cubic NbC, +2.25% [110]/[001] shear strain by MEAM (force field) -> strain-induced change in total energy 3.235 meV per atom, shearing stress (τ) 3.878 GPa
monoclinic KC2N2I (C2/m), +1% [010] uniaxial strain by PET-OMat-S+D3(BJ) (machine-learned potential) -> strain-induced change in total energy 0.108 meV per atom, tension-positive uniaxial stress 0.105 GPa